SeSr₂Te (space group R3̄m) by PET-MAD-S 1.6 (machine-learned potential) -> formation energy per atom -2.23 eV atom⁻¹